Calculations on an In atom (bonded to 5 O; 3.78 Å from the defect) at an O vacancy (charge 0; the missing O was bonded to 1 In and 2 Zn; nearest metals Zn at 1.9 Å, In at 1.9 Å, Zn at 2.3 Å, Ga at 2.8 Å and Ga at 3.0 Å) in InGaZnO4 in the amorphous state with HSE06 on r2SCAN geometries (remark: such values missed their lab check, which had only other elements; a learned potential made the glass) yield an indium-115 quadrupolar coupling C_Q of 227 MHz.